Calculated properties

## orthorhombic Hf2 S1 (#63), under -0.75% of biaxial strain in the (11-20) plane
PBE results
DOS within ~0.4 eV of EF: 0.416 states/eV per atom

## orthorhombic Ge2 Si2 Ti1 V1 (#22), neutral vanadium vacancy, 36-atom cell
PBEsol results
DOS within ~0.4 eV of EF: 0.407 states/eV per atom

## B2 MgAu (Pm-3m), neutral Au-on-Mg antisite, 32-atom cell
PBEsol results
DOS within ~0.4 eV of EF: 0.298 states/eV per atom

## MoTe2 (P21/m)
vdW-DF-C09 results
DOS within ~0.4 eV of EF: 0.378 states/eV per atom

## Pt3S2Se4 (C2/m), neutral S-on-Pt antisite (site 2 of 2), 27-atom cell
PBE results
DOS within ~0.4 eV of EF: 0.238 states/eV per atom

## orthorhombic O4 Pt1 Rh1 (#65), neutral O vacancy (next to 2 Pt and 1 Rh), 24-atom cell
PBE results
DOS within ~0.4 eV of EF: 0.629 states/eV per atom

## monoclinic N4 Nb1 Ta2 V1 (#8), neutral vanadium-on-Ta antisite defect (site 1 of 2), 24-atom cell
PBE results
DOS within ~0.4 eV of EF: 0.137 states/eV per atom

## Si2CGe (R3m), Al substituting for Si (next to 4 C), 1 in 16
PBE results
DOS within ~0.4 eV of EF: 0.157 states/eV per atom